DFT results

We ran GGA-PBE on YBaKCl6 in P-31c and found that its crystallographic density Dx is 2.54 g/cm³, its formation energy with respect to competing phases is 26 meV per atom and its crystal binding energy relative to isolated atoms is 4.09 eV per atom.
We ran r2SCAN meta-GGA on SnIrMnMg in F-43m and found that its crystallographic density Dx is 9.84 g/cm³, its formation energy with respect to competing phases is 125 meV per atom, its crystal binding energy relative to isolated atoms is 4.09 eV per atom and its D(EF) is 0.19 per eV per atom.
We ran r2SCAN meta-GGA on Mo2SiB2 in Cmcm and found that its crystallographic density Dx is 7.04 g/cm³, its crystal binding energy relative to isolated atoms is 5.94 eV per atom and its D(EF) is 0.36 per eV per atom.
We ran GGA-PBEsol on SrMoO3 in Pm-3m and found that its crystallographic density Dx is 6.24 g/cm³ and its D(EF) is 0.35 per eV per atom. As measured, SrMoO3 (perovskite, Pm-3m) has a density of 6.12 g/cm³ (from unit-cell volume).
When Co2KS3 in Cmcm is calculated with r2SCAN meta-GGA, the crystallographic density Dx is 3.17 g/cm³, the formation energy with respect to competing phases is 62 meV per atom, the crystal binding energy relative to isolated atoms is 3.89 eV per atom and the D(EF) is 0.19 per eV per atom.
We ran r2SCAN meta-GGA on Be2Re2C3 in P63/mmc and found that its crystallographic density Dx is 11.78 g/cm³, its formation energy with respect to competing phases is 383 meV per atom, its crystal binding energy relative to isolated atoms is 6.32 eV per atom and its D(EF) is 0.43 per eV per atom.
When CrPdKF6 in R3 is calculated with r2SCAN+U, the crystallographic density Dx is 3.88 g/cm³ and the formation energy with respect to competing phases is 34 meV per atom.
We ran GGA-PBE on Tl2O3 (thallium(III) oxide) in R-3c (spin polarization neglected) and found that its crystallographic density Dx is 10.08 g/cm³, its crystal binding energy relative to isolated atoms is 3.28 eV per atom and its D(EF) is 0.09 per eV per atom. Experiment gives Tl2O3 (Ia-3) a cohesive energy of 3.12 eV per atom (heats of formation). Experiment gives Tl2O3 (amorphous) a density of 9.65 g/cm³ (294 K).